an extra Cl atom in amorphous Ta50Si20N30, in one cell, at the highest saddle of the easiest endless path, with nearby atoms Ta 2.50, Si 2.54, Ta 2.54, N 2.56, Si 2.60, Ta 2.62, N 2.65 Å away, without zero-point energy
functional: RPBE on rescaled r2SCAN geometries
remark: not checked against measurements; the chain of hops may not join up in DFT; for H in metallic glasses such barriers are mostly above the measured ones; a learned potential made the glass
per-atom permeation barrier relative to gaseous Cl2: 3.06 eV

single O atom inserted into amorphous Ti47N33O20, in one cell, at the highest saddle of the easiest endless path, with nearby atoms Ti 1.79, Ti 2.11, Ti 2.13 Å away, without zero-point energy
functional: RPBE on rescaled r2SCAN geometries
remark: not checked against measurements; exchange with the host's own atoms wasn't searched, and may be easier; for H in metallic glasses such barriers are mostly above the measured ones; a learned potential made the glass
per-atom permeation barrier with respect to gaseous triplet O2: -1.40 eV
diffusion activation energy E_D: 2.75 eV

an extra C atom in amorphous WN, mean over cells, without zero-point energy
functional: DFT (r2SCAN)
remark: not checked against measurements; a lower path may have been missed; a cell of the glass isn't fully settled; the settled glass's own saddles weren't calculated, which makes the barrier unsure; an unconverged hop may be higher; for H in metallic glasses such barriers are mostly above the measured ones; a learned potential made the glass
Q_perm per atom, from diamond: 3.52 eV

an extra B atom in amorphous Ta36Si14N50, in one cell, at the highest saddle of the easiest endless path, with nearby atoms N 1.54, N 1.57, Si 2.08, Ta 2.34, Ta 2.34, Ta 2.79 Å away, without zero-point energy
functional: DFT (r2SCAN)
remark: not checked against measurements; the glass itself settled at a saddle, which makes this unsure; for H in metallic glasses such barriers are mostly above the measured ones; a learned potential made the glass
activation energy of permeation per B atom, w.r.t. α-rhombohedral B: 2.93 eV

single C atom inserted into amorphous W2C, in one cell, at the highest saddle of the easiest endless path, with nearby atoms C 1.90, C 1.91, W 2.04, W 2.07, W 2.16, W 2.21, W 2.48 Å away, without zero-point energy
functional: PBEsol on rescaled r2SCAN geometries
remark: not checked against measurements; exchange with the host's own atoms wasn't searched, and may be easier; for H in metallic glasses such barriers are mostly above the measured ones; a learned potential made the glass
Q_perm per atom, from diamond: 1.99 eV
diffusion activation energy E_D: 2.36 eV

single C atom inserted into amorphous W4N, in one cell, at the highest saddle of the easiest endless path, with nearby atoms W 2.01, W 2.07, W 2.24, W 2.24, W 2.54 Å away, without zero-point energy
functional: RPBE on rescaled r2SCAN geometries
remark: not checked against measurements; a cell of the glass isn't fully settled; the settled glass's own saddles weren't calculated, which makes the barrier unsure; for H in metallic glasses such barriers are mostly above the measured ones; a learned potential made the glass
Q_perm per atom, from diamond: 1.04 eV
diffusion activation energy E_D: 1.68 eV

single H atom inserted into amorphous Ta50Si20N30, in one cell, at the highest saddle of the easiest endless path, with nearby atoms Si 1.53, Ta 2.23, Ta 2.41 Å away, without zero-point energy
functional: RPBE on rescaled r2SCAN geometries
remark: not checked against measurements; for H in metallic glasses such barriers are mostly above the measured ones; a learned potential made the glass
per-atom permeation barrier relative to gaseous H2: 1.06 eV
diffusion activation energy E_D: 1.10 eV